Computed values

hafnium zirconium oxide HfZrO4 (Pc), Sc–H complex (Sc(Hf)–H(i)), chemically ordered alloy, most stable configuration at every charge state; HSE06 (remark: the supercell may bias an open shell's anisotropy; not checked against measurements); lowest of the three principal elastic dipole components, charge +1, Fermi level pinned to the VBM (positive = lattice dilation): -3.1 eV; intermediate principal double-force moment of the defect (elastic dipole, positive = expansive), charge +1, Fermi level at the top of the valence band: 5.0 eV; most positive principal value of the elastic dipole tensor for charge state +1, Fermi level pinned at the VBM (positive for an expansive defect): 6.9 eV
4H-SiC, Cl–Ti complex (ClC–TiSi), ground-state configuration in each charge state; HSE06 (remark: the spin is unsure; not checked against measurements); lowest of the three principal elastic dipole components, charge +1, Fermi level pinned to the VBM (positive = lattice dilation): 10.2 eV; intermediate principal double-force moment of the defect (elastic dipole, positive = expansive), charge +1, Fermi level at the top of the valence band: 29.2 eV; most positive principal value of the elastic dipole tensor for charge state +1, Fermi level pinned at the VBM (positive for an expansive defect): 32.9 eV
zinc-blende GaP, Mg–O complex (MgGa–OP), ground-state configuration in each charge state; r2SCAN (remark: not checked against measurements); lowest of the three principal elastic dipole components, charge -2, Fermi level pinned to the VBM (positive = lattice dilation): -10.2 eV; intermediate principal double-force moment of the defect (elastic dipole, positive = expansive), charge -2, Fermi level at the top of the valence band: -8.9 eV; most positive principal value of the elastic dipole tensor for charge state -2, Fermi level pinned at the VBM (positive for an expansive defect): 4.5 eV
β-Ga2O3 (C2/m), Be–Li complex (BeGa–LiGa), ground-state configuration in each charge state; r2SCAN (remark: not checked against measurements); lowest of the three principal elastic dipole components, charge -1, Fermi level pinned to the VBM (positive = lattice dilation): -1.4 eV; intermediate principal double-force moment of the defect (elastic dipole, positive = expansive), charge -1, Fermi level at the top of the valence band: -0.2 eV; most positive principal value of the elastic dipole tensor for charge state -1, Fermi level pinned at the VBM (positive for an expansive defect): 2.1 eV
hexagonal GaN, Cd–Sn complex (CdGa–SnGa), ground-state configuration in each charge state; HSEsol (remark: not checked against measurements); lowest of the three principal elastic dipole components, charge +1, Fermi level pinned to the VBM (positive = lattice dilation): 13.2 eV; intermediate principal double-force moment of the defect (elastic dipole, positive = expansive), charge +1, Fermi level at the top of the valence band: 22.0 eV; most positive principal value of the elastic dipole tensor for charge state +1, Fermi level pinned at the VBM (positive for an expansive defect): 22.7 eV
zinc-blende GaAs (F-43m), N on As's site next to a vacancy of Ga, in its lowest form at each charge; DD-r2SCAN (remark: the spin is unsure); lowest of the three principal elastic dipole components, charge -1, Fermi level pinned to the VBM (positive = lattice dilation): -19.2 eV; intermediate principal double-force moment of the defect (elastic dipole, positive = expansive), charge -1, Fermi level at the top of the valence band: -19.2 eV; most positive principal value of the elastic dipole tensor for charge state -1, Fermi level pinned at the VBM (positive for an expansive defect): -3.9 eV
rutile GeO2 (P42/mnm), Ga–vacancy complex (GaGe–VO), ground-state configuration in each charge state; r2SCAN (remark: not checked against measurements); lowest of the three principal elastic dipole components, charge -1, Fermi level pinned to the VBM (positive = lattice dilation): 0.2 eV; intermediate principal double-force moment of the defect (elastic dipole, positive = expansive), charge -1, Fermi level at the top of the valence band: 5.5 eV; most positive principal value of the elastic dipole tensor for charge state -1, Fermi level pinned at the VBM (positive for an expansive defect): 8.9 eV
cubic diamond (C), Ge–Mg complex (GeC–MgC), ground-state configuration in each charge state; HSE06; lowest of the three principal elastic dipole components, charge -1, Fermi level pinned to the VBM (positive = lattice dilation): 38.9 eV; intermediate principal double-force moment of the defect (elastic dipole, positive = expansive), charge -1, Fermi level at the top of the valence band: 63.2 eV; most positive principal value of the elastic dipole tensor for charge state -1, Fermi level pinned at the VBM (positive for an expansive defect): 64.8 eV
zinc-blende InP, Mg–O complex (MgIn–OP), ground-state configuration in each charge state; HSE06; lowest eigenvalue of the elastic dipole tensor in charge state 0 (positive for lattice expansion): -11.6 eV; middle principal value of the elastic dipole tensor Pij at q = 0 (positive = expands the crystal): -11.6 eV; largest principal value of the elastic dipole tensor in charge state 0 (positive for lattice expansion): -11.3 eV
diamond cubic Si (Fd-3m), Ag–H complex (Ag(Si)–H(i)), ground-state configuration in each charge state; DD-r2SCAN; lowest of the three principal elastic dipole components, charge +1, Fermi level pinned to the VBM (positive = lattice dilation): -2.5 eV; intermediate principal double-force moment of the defect (elastic dipole, positive = expansive), charge +1, Fermi level at the top of the valence band: 5.4 eV; most positive principal value of the elastic dipole tensor for charge state +1, Fermi level pinned at the VBM (positive for an expansive defect): 14.4 eV
monoclinic ZrO2 (P21/c), F on O's site next to Sc on Zr's site, in its lowest form at each charge; HSE06 (remark: the supercell may bias an open shell's anisotropy; not checked against measurements); lowest of the three principal elastic dipole components, charge +1, Fermi level pinned to the VBM (positive = lattice dilation): -0.1 eV; intermediate principal double-force moment of the defect (elastic dipole, positive = expansive), charge +1, Fermi level at the top of the valence band: 0.2 eV; most positive principal value of the elastic dipole tensor for charge state +1, Fermi level pinned at the VBM (positive for an expansive defect): 1.7 eV
α-Al2O3 (R-3c), F on O's site next to Zr on Al's site, in its lowest form at each charge; DD-r2SCAN (remark: the spin is unsure; not checked against measurements); lowest eigenvalue of the elastic dipole tensor in charge state 0 (positive for lattice expansion): 16.9 eV; middle principal value of the elastic dipole tensor Pij at q = 0 (positive = expands the crystal): 23.7 eV; largest principal value of the elastic dipole tensor in charge state 0 (positive for lattice expansion): 42.1 eV
α-quartz SiO2 (P3221), S–Zr complex (SO–ZrSi), ground-state configuration in each charge state; HSE06 (remark: depends on the cell's size; not checked against measurements); lowest of the three principal elastic dipole components, charge +2, Fermi level pinned to the VBM (positive = lattice dilation): -14.2 eV; intermediate principal double-force moment of the defect (elastic dipole, positive = expansive), charge +2, Fermi level at the top of the valence band: 2.2 eV; most positive principal value of the elastic dipole tensor for charge state +2, Fermi level pinned at the VBM (positive for an expansive defect): 18.6 eV
ZrSiO4 (I41/amd), Y on Zr's site next to a vacancy of O, in its lowest form at each charge; r2SCAN (remark: not checked against measurements); lowest of the three principal elastic dipole components, charge -1, Fermi level pinned to the VBM (positive = lattice dilation): 2.5 eV; intermediate principal double-force moment of the defect (elastic dipole, positive = expansive), charge -1, Fermi level at the top of the valence band: 7.2 eV; most positive principal value of the elastic dipole tensor for charge state -1, Fermi level pinned at the VBM (positive for an expansive defect): 8.1 eV
cubic Y2O3 (Ia-3), substitutional Fe impurity at the Y site (FeY), ground-state configuration in each charge state; HSE06 (remark: the supercell may bias an open shell's anisotropy; not checked against measurements); lowest of the three principal elastic dipole components, charge -1, Fermi level pinned to the VBM (positive = lattice dilation): -5.3 eV; intermediate principal double-force moment of the defect (elastic dipole, positive = expansive), charge -1, Fermi level at the top of the valence band: -4.4 eV; most positive principal value of the elastic dipole tensor for charge state -1, Fermi level pinned at the VBM (positive for an expansive defect): -2.5 eV
diamond-cubic Ge (Fd-3m), Al on Ge's site next to a vacancy of Ge, in its lowest form at each charge; HSE06; lowest of the three principal elastic dipole components, charge -3, Fermi level pinned to the VBM (positive = lattice dilation): -26.2 eV; intermediate principal double-force moment of the defect (elastic dipole, positive = expansive), charge -3, Fermi level at the top of the valence band: -4.0 eV; most positive principal value of the elastic dipole tensor for charge state -3, Fermi level pinned at the VBM (positive for an expansive defect): -4.0 eV